Computed values

crystal, case, functional, result
VO₃Cl²⁻ ion in water solution, "tetrahedral, singlet", B3LYP-D4/C-PCM with 12 explicit outer waters, mean bond length from V to Cl 2.276 Å; mean bond length from V to oxo 1.668 Å; number of hydrogen bonds donated to the outer waters 0.00; number of hydrogen bonds accepted from the outer waters 7
uncharged aqueous species [VOCl(OH)(H₂O)₂], "trigonal bipyramidal, doublet", B3LYP-D4/C-PCM with 12 explicit outer waters, mean bond length from V to Cl 2.390 Å; mean bond length from V to oxo 1.593 Å; mean bond length from V to hydroxide 1.920 Å; mean bond length from V to water 2.005 Å; number of hydrogen bonds donated to the outer waters 5; number of hydrogen bonds accepted from the outer waters 3